{"formula": "L12 Fe3Pd", "sg": "Pm-3m", "xc": "DFT-LDA", "density of states within about 0.2 eV of the Fermi energy [states/eV per atom]": 1.733, "average band velocity magnitude at EF [10⁵ m/s]": 2.548, "spin polarisation of the electronic states near the Fermi level [%]": 33.08, "maximum site-projected spin moment [Bohr magnetons]": 1.784}
{"formula": "AgO₂Sb", "sg": "P4mm", "xc": "SevenNet-l3i5+D3(BJ) (machine-learned potential)", "formation enthalpy [eV/atom]": -0.72}
{"formula": "Ge₃Si", "sg": "P3m1", "case": "(0001) in-plane biaxial strain of -1.5%", "xc": "GFN1-xTB (tight binding)", "remark": "without LO-TO splitting", "highest optical phonon frequency at Γ [cm-1]": 342}
{"formula": "AlB2N2P", "sg": "P3m1", "xc": "GGA-PBEsol", "bulk elastic modulus [GPa]": 213}
{"formula": "TaNb4P5", "sg": "C2/m", "xc": "PET-OMat-S (machine-learned potential)", "bulk elastic modulus [GPa]": 161}
{"formula": "Ga₄InP₅", "sg": "R3m", "case": "1 GPa", "xc": "CHGNet 0.3.0 (machine-learned potential)", "cell volume per atom [Å3/atom]": 21.4}
{"formula": "HgZnS2", "sg": "P3m1", "case": "+0.5% biaxial strain in the (10-10) plane", "xc": "PBE+D3(BJ)", "cell volume per atom [Å3/atom]": 22.9}
{"formula": "NbZr", "sg": "P2₁/m", "xc": "PET-OMat-S (machine-learned potential)", "cell volume per atom [Å3/atom]": 20.5}
{"formula": "AlGaIn₂S₆", "sg": "R3", "case": "ordered R3 structure with 100% unlike-atom pairs", "xc": "PET-OMat-S (machine-learned potential)", "E − E(R3 order, 75% unlike pairs) [meV atom⁻¹]": 1.210}
{"formula": "CdCl₄Mg", "case": "2D sheet", "xc": "GGA-PBEsol", "VBM depth below vacuum [eV]": 7.87}
{"formula": "GeO₄Zr", "sg": "P2₁/c", "xc": "rigid-ion Morse (force field)", "GH [GPa]": 135.3, "VRH Young's modulus [GPa]": 346.7, "ΔE (vs. P4̄m2 phase) [meV atom⁻¹]": -409.9}
{"formula": "AuFePd₆", "sg": "P4/mmm", "xc": "DFT-LDA", "density of states within about 0.2 eV of the Fermi energy [states/eV per atom]": 1.062, "spin polarisation of the electronic states near the Fermi level [%]": -28.19, "maximum site-projected spin moment [Bohr magnetons]": 3.204}
{"formula": "Ti2WMoAl12", "sg": "I4/mmm", "case": "at 6 GPa", "xc": "GGA-PBEsol", "cell volume per atom [Å3/atom]": 14.5}
{"formula": "NiSi", "sg": "Pmmn", "xc": "r2SCAN+rVV10", "density of states within about 0.2 eV of the Fermi energy [states/eV per atom]": 0.254, "average band velocity magnitude at EF [10⁵ m/s]": 6.180}
{"formula": "rutile F₂Ni", "case": "(001) in-plane biaxial strain of +0.8%", "xc": "r²SCAN", "lattice parameter along the a axis [Å]": 4.682, "unit-cell edge length c [Å]": 3.041, "D_calc [g/cm^3]": 4.818, "average distance from each atom to its closest neighbor [Å]": 2.001, "smallest first-neighbour distance of nickel [Å]": 2.001, "maximum first-shell bond length around nickel [Å]": 2.006, "experimental value": "unstrained F2Ni (P42/mnm): density = 4.7 g/cm³ (298 K); unstrained F2Ni (rutile, P42/mnm): a = 4.65, c = 3.08 Å"}
{"formula": "Ga4Sb3As", "sg": "P3m1", "xc": "PET-MAD-S 1.6 (machine-learned potential)", "cell volume per atom [Å3/atom]": 27.4}
{"formula": "Co2Ir2NiCu3", "sg": "P1", "case": "+1.6% biaxial strain in the (001) plane, other dimensions held", "xc": "GGA-PBE", "average distance from each atom to its closest neighbor [Å]": 2.526, "smallest first-neighbour distance of cobalt [Å]": 2.456, "maximum first-shell bond length around cobalt [Å]": 2.767}
{"formula": "rhodochrosite (MnCO3)", "sg": "R-3c", "case": "-0.5% biaxial strain in the (10-10) plane", "xc": "GGA-PBE", "net spin moment [μB per atom]": 0.00}
{"formula": "CdCr₄FeS₈", "sg": "F4̄3m", "xc": "MACE-MPA-0 (machine-learned potential)", "remark": "not the ground state", "formation enthalpy [eV/atom]": -0.61}
{"formula": "CoPd", "sg": "Pm", "case": "+2.25% shear, axes [001] and [010]", "xc": "MEAM (force field)", "energy difference ΔE with respect to the unstrained lattice [meV atom⁻¹]": 1.586, "tangential stress [GPa]": 1.716}
{"formula": "CoCrO₄", "case": "2D sheet", "xc": "GGA-PBEsol", "formation enthalpy [eV/atom]": -1.38}
{"formula": "Al₄As₃P", "sg": "P4̄3m", "case": "+2% axial strain along [001] at fixed cross-section", "xc": "PBEsol+SOC", "calculated energy band gap [eV]": 1.11}
{"formula": "pyrite-type PtSb2", "sg": "Pa-3", "xc": "DFT-LDA", "lowest q = 0 optical phonon frequency ν_opt (minus sign if imaginary) [cm-1]": 75.77}
{"formula": "AlW₆", "sg": "Fmmm", "xc": "EAM (force field)", "GH [GPa]": 102.0, "VRH Young's modulus [GPa]": 265.5}
{"formula": "NbMoCN", "sg": "P3m1", "case": "+2% uniaxial strain along [1-100]", "xc": "GGA-PBEsol", "mean strain normal to the load axis [%]": -0.539}
{"formula": "CoNiPdPt", "sg": "Pmmm", "xc": "PET-OMat-S (machine-learned potential)", "GH [GPa]": 85.67, "VRH Young's modulus [GPa]": 221.1, "νH": 0.290, "longitudinal wave velocity of the polycrystalline aggregate [km s⁻¹]": 4.707, "polycrystalline shear wave velocity [km s⁻¹]": 2.559, "elastic Debye temperature θD [K]": 358.7}
{"formula": "MgSnSSe", "sg": "R3m", "xc": "rSCAN", "calculated direct gap Eg,dir [eV]": 1.023}
{"formula": "HfO₆Pb₂Zr", "sg": "R3m", "case": "uniaxially strained by -0.8% along [0001]", "xc": "r²SCAN", "remark": "doubtful", "smallest first-neighbour distance of lead [Å]": 2.436, "maximum first-shell bond length around lead [Å]": 2.443}
{"formula": "Ag₃Au₂In₂Pd₃", "sg": "Pm", "case": "ordered Pm structure with 58% unlike-atom pairs", "xc": "PET-OMAD-S (machine-learned potential)", "E − E(Pm order, 67% unlike pairs) [meV atom⁻¹]": 5.645}
{"formula": "Ag₂CuSn", "sg": "P3m1", "case": "7.5 GPa", "xc": "WC", "remark": "doubtful", "average band velocity magnitude at EF [10⁵ m/s]": 9.381}
{"formula": "Al₄C₂Ge", "sg": "R3m", "xc": "PET-OMat-S (machine-learned potential)", "cell volume per atom [Å3/atom]": 14.5}
{"formula": "Cd₂Se₄TeZn₃", "sg": "Imm2", "case": "(001) in-plane biaxial strain of +3%", "xc": "revPBE", "CBM effective mass [m_0]": 0.07}